- HfS2 on ZrS3: r²SCAN+rVV10 binding energy per unit area 14.98 meV/Å², interfacial distance 3.365 Å, interface dipole Δ 0.104 eV
- mullite-type Bi2Al4O9 (001)/tetragonal PbTiO3 (100) stack: r²SCAN+rVV10 with HSE06 band edges valence band offset (Bi2Al4O9 relative to PbTiO3) -0.10 eV, conduction band offset (Bi2Al4O9 relative to PbTiO3) 0.90 eV